Within PBEsol on HSE06 geometries, the iron interstitial in diamond cubic silicon in #227 (charge 0, spin 1, about Td symmetry, nucleus: Si with 4 Si at 2.35 to 2.36 Å, 4.52 Å from the atom with the most spin, mean of 12 alike) (remark: the isotropic part lacks core polarization) is found to have an isotropic ²⁹Si hyperfine coupling a of -2.50 MHz and an axial ²⁹Si hyperfine coupling b (A∥ = a + 2b) of -0.58 MHz.
The reaction BuNH2 → C4H10N* + H* (by C-H scission, on the surface's metal atoms; BuNH2 = butylamine) on clean TiN(100) surface (simulation cell cross-section 1.16 nm²) was studied in RPBE//r2SCAN+rVV10 (remark: r2SCAN+rVV10 missed its lab check on barriers), where its activation barrier (from the adsorbed state) equals 2.02 eV and its transition-state energy (relative to the separated reactants) equals 1.98 eV.
gaseous MeSH (name: methanethiol) was studied in binary-encounter-Bethe (BEB) theory on Hartree-Fock orbitals with an ωB97M-V threshold (remark: not checked against measurements), where its electron-impact ionization rate coefficient (Maxwellian electrons, kT = 2 eV) equals 2.6e-16 m³/s, its electron-impact ionization rate coefficient (Maxwellian electrons, kT = 3 eV) equals 1.9e-15 m³/s, its electron-impact ionization rate coefficient (Maxwellian electrons, kT = 5 eV) equals 1.1e-14 m³/s and its electron-impact ionization rate coefficient (Maxwellian electrons, kT = 10 eV) equals 5.3e-14 m³/s.
The reaction Si-CH3 + NH3 → Si-NH2 + CH4 of one molecule with one Si-CH3 bond in organosilicate glass (SiCOH) with two methyl groups to three Si (modelled as Si27C18O45H54) (at one 1.83 Å bond picked as typical, with the attacked Si bonded to 3 O and 1 C, and the leaving C to 3 H and 1 Si at angles of 108°, 111° and 113° to the bond) was studied in rev-vdW-DF2 on r2SCAN+rVV10 geometries (remark: not checked against measurements; the glass is a bond-switching model), where its energy of the molecule beside the bond before it reacts (relative to the free gas and the empty glass) equals -0.19 eV.
The [1-10] step on the (110) surface of molybdenum (Mo) in #229 (unreconstructed monatomic step, vicinal (9 9 -2) surface, terrace width 14.1 Å, averaged over Mo atoms with coordination number 10 (cutoff 3.25 Å)) was studied in PBEsol, where its outward displacement from the bulk site (normal to the vicinal surface) equals -0.09 Å, its mean change in its bond lengths from the bulk equals -1.3 % and its centre of its occupied d states (relative to the Fermi level) equals -2.33 eV.
The etch step (*O)3SiCl + HF(g) → (*O)3SiF + HCl(g) (HF replacing Cl) on α-cristobalite SiO2(101) with 4.9 single silanols per nm² (1.63 nm² cell) was studied in RPBE//r2SCAN+rVV10 (remark: not checked against measurements), where its adsorption energy before reaction (negative if bound) equals -0.41 eV, its reaction energy (from the separated reactants to the separated products) equals -0.58 eV, its reaction energy (from the separated reactants to the adsorbed products, before desorption) equals -0.66 eV and its desorption energy of the gaseous product equals 0.07 eV.
Within CCSD(T)//ωB97X-D3(BJ), the gas-phase ion-pair formation e⁻ + SeHPh → SeH⁻ + Ph⁺ + e⁻ (remark: not checked against measurements) is found to have a thermochemical threshold energy at 0 K of 9.29 eV.
Within PBEsol, randomly distributed substitutional C on Si sites in cobalt monosilicide (CoSi) in #198 (Si-site fraction 6%, overall site fraction 3.1/100) is found to have a typical distance from C to the nearest C of 3.61 Å, a typical distance from C to the nearest Si of 2.58 Å, a typical distance from C to the nearest Co of 1.96 Å, a typical distance from Si to the nearest Si of 2.68 Å, a typical distance from Si to the nearest Co of 2.28 Å and a typical distance from Co to the nearest Co of 2.66 Å.
Sn on In's site next to a vacancy of In in InGaZnO4 in P2/m (Ga and Zn ordered in rows, charge -1, spin 1/2, on the In site with 6 O at a mean 2.19 Å and the In site with 6 O at a mean 2.19 Å, about C1 symmetry, nucleus: In with 6 O at 2.09 to 2.27 Å, 2.23 Å from the atom with the most spin) was studied in DD-PBE0 on HSE06 geometries (remark: the isotropic part lacks core polarization), where its isotropic ¹¹⁵In hyperfine coupling a equals -74.0 MHz and its axial ¹¹⁵In hyperfine coupling b (A∥ = a + 2b) equals -2.12 MHz.
the reaction Rh(C2H4)2(acac)* → Rh(C2H4)2* + acac* on Rh(211) precovered with 11.2 B per nm² (1.78 nm² cell, acac: acetylacetonate) was studied in r2SCAN+rVV10//rev-vdW-DF2 (remark: the same calculation in rev-vdW-DF2 missed its lab check on clean surfaces' barriers; DFT didn't follow the whole path; the slab's lower magnetic state isn't used), where its activation barrier from the adsorbed reactant equals 0.64 eV and its energy of the transition state relative to the gas-phase reactant equals -2.65 eV.
Within PBE0-D3(BJ)//ωB97X-D3(BJ), the gas-phase dissociative ionization e⁻ + Hdmae → (CH3)2NCH2CH2 + OH⁺ + 2 e⁻ (parent molecule: 2-dimethylaminoethanol) is found to have a thermochemical threshold energy at 0 K of 16.90 eV.
Within ωB97M-V//ωB97X-D3(BJ), the gas-phase dissociation IrMe(CO)⁺ → IrMe⁺ + CO (remark: not checked against measurements; unsure, as CCSD(T) disagrees; includes a large, rough spin-orbit shift) is found to have a dissociation energy at 0 K of 2.39 eV.
the decomposition of surface-bound Al(C2H5)Cl2 to surface-bound AlCl2 and C2H5 on aluminum-terminated Al3Ti(110) was studied in RPBE//rev-vdW-DF2, where its activation barrier from the adsorbed reactant equals 0.45 eV and its energy of the transition state relative to the gas-phase reactant equals -0.41 eV.
the reaction NiCl2(g) + H2(g) → Ni(s) + 2 HCl(g) was studied in RPBE//rev-vdW-DF2 (remark: this method missed its lab check, putting depositions too far uphill), where its electronic reaction energy equals -0.96 eV, its reaction free energy with each gas at 1 bar (200 °C) equals -0.82 eV, its reaction free energy with each gas at 1 bar (300 °C) equals -0.80 eV and its reaction free energy with each gas at 1 bar (400 °C) equals -0.77 eV.
An Al atom (bonded to 4 O at 1.70 to 1.93 Å; 2.6 Å from the defect's centre; 3.0 Å into the amorphous Al2O3 from the interface) at an O vacancy (charge +2; 0.6 Å into the amorphous Al2O3 from the interface) in a stack of amorphous Al2O3 on amorphous SiO2 was studied in HSE06 ΔSCF (remark: atoms' shifts narrowly missed their lab check; one small model of the interface; the frozen core made Al's shifts 12% off in test molecules), where its core-level Al 2p binding-energy shift (relative to the same atom without the defect) equals 2.07 eV.
Gd/Nb co-substituted Pca2₁ HfO2 (Gd on 3.12% of cation sites, Nb on 3.12% of cation sites) (fully relaxed Hf30GdNbO64 supercell, one special quasi-random structure) was studied in r2SCAN+rVV10, where its density equals 10.339 g/cm³ and its effective polar phonon frequency equals 307 cm-1.
an AbA CbC-stacked heterobilayer of Janus H-MoSTe (Te-Mo-S from bottom to top) on MoSe2 (atomic planes listed from the bottom, A/B/C for anions, layers strained to share one in-plane unit cell) was studied in LDA (remark: not checked against measurements), where its energy relative to AbA BaB stacking equals 52.61 meV per unit cell, its interlayer spacing between the facing atomic planes equals 3.477 Å, its electrostatic potential step (vacuum above minus below) equals -1236.6 mV, its interlayer shear mode of rigid layers equals 7.7 cm-1 and its interlayer breathing mode of rigid layers equals 24.4 cm-1.
An In atom (neighbours O at 2.05, 2.10, 2.17, 2.18 and 2.20 Å; nearest metal Zn at 3.00 Å; 3.73 Å from the defect) at interstitial H (charge +1; as a hydroxyl; nearest metals Zn at 2.3 Å, Zn at 2.3 Å, Zn at 2.7 Å, Zn at 2.7 Å and Ga at 2.8 Å) in amorphous In-Ga-Zn oxide (In:Ga:Zn = 2:1:3) was studied in HSE06 ΔSCF on r2SCAN geometries (remark: not checked against measurements; a learned potential made the glass; without the cell's charged background, about 0.2 eV higher per unit of positive charge), where its core-level In 3d binding-energy shift (relative to its element's mean in the defect-free film) equals 0.02 eV.
Within rev-vdW-DF2, the band of the bend of OH bonded to two Al and Hf (the 3rd highest in wavenumber of 3 such; one mode per cell) at the reacting site after the step O-H* + O-HfCl3* → (O)2HfCl2* + HCl (earlier: HfCl4 binds at O-H and loses Cl as HCl) on hydroxylated α-Al2O3(0001) surface with 15.3 bridging OH groups per nm² (supercell cross-section 1.4 nm²) (remark: not checked against measurements; the product may have lower forms) is found to have an infrared intensity (per cell, field normal to the surface) of 2.7 km/mol.
the gas-phase ion-pair formation e⁻ + BMe2(OiPr) → BMe(OiPr)⁺ + CH3⁻ + e⁻ was studied in PBE0-D3(BJ)//ωB97X-D3(BJ) (remark: not checked against measurements), where its thermochemical threshold energy at 0 K equals 9.80 eV.
Within r2SCAN+rVV10, a surface O atom (bonded to 3 Hf, and to Hf of the adsorbate; 1.3 Å below the adsorbate-free surface's top heavy atom) beside the adsorbed product of the step O-H* + Hf(NEtMe)4 → O-Hf(NEtMe)3* + HNEtMe on hydroxylated m-HfO2(-111) with terminal and bridging OH coverages of 2.3 and 2.3 nm⁻² (at a coverage of 0.76/nm²) (remark: the product may have lower forms) is found to have a shortest bond length O-Hf of 2.20 Å, a longest bond length O-Hf of 2.28 Å and a bond length O-Hf (to the adsorbate) of 2.20 Å.
Within HSE06 on r2SCAN geometries, an In atom (bonded to 6 O; to 5 O without the defect; 3.30 Å from the defect) at an O vacancy holding one H (charge +1; as H on metal; the missing O was bonded to 3 In and 1 Zn; nearest metals In at 2.0 Å, Zn at 2.5 Å, In at 2.6 Å, In at 2.8 Å and In at 3.0 Å) in indium zinc oxide (amorphous, 5 In per 1 Zn) (remark: such values missed their lab check, which had only other elements; a learned potential made the glass; the sign means little, as η is near 1) is found to have a quadrupole coupling C_Q of ¹¹⁵In of 243 MHz.
Within LAK on r2SCAN geometries, an O vacancy holding one H (charge 0; as H on metal; the missing O was bonded to 4 Zn; nearest metals Zn at 1.9 Å, Zn at 1.9 Å, Zn at 1.9 Å, Zn at 2.7 Å and Zn at 2.9 Å) in gallium zinc oxide (amorphous, 1 Ga per 5 Zn) (remark: not checked against measurements; a learned potential made the glass; it may ionize in a larger cell; this form is never the stable one in HSE06) is found to have a standard deviation of the whole ESR pattern from In, Ga and H hyperfine splittings of 2.9 mT, a standard deviation of the whole ESR pattern from In, Ga and H hyperfine splittings (without the nucleus that adds most) of 2.2 mT and a participation ratio of the spin (as a share of a cell of about 150 atoms) of 0.055.
ring cleavage of cyclo[CCHCHCHCH](a) to give CHCHCHCCH(a) on IrSi (Si-terminated (011) surface, cell edges b < a < c) was studied in optB88-vdW//rev-vdW-DF2 (remark: not checked against measurements), where its reaction energy (each species adsorbed separately) equals 0.14 eV.